Simulation summary

When ZnCu₂SnTe₃Se (Cm, #8) is calculated with r2SCAN, the mean distance from the Zn site to its 4 nearest neighbours is 2.618 Å.
When Zn₂La₂CuAgP₄ (Cm, #8) is calculated with r2SCAN, the mean distance from the Zn site to its 4 nearest neighbours is 2.494 Å.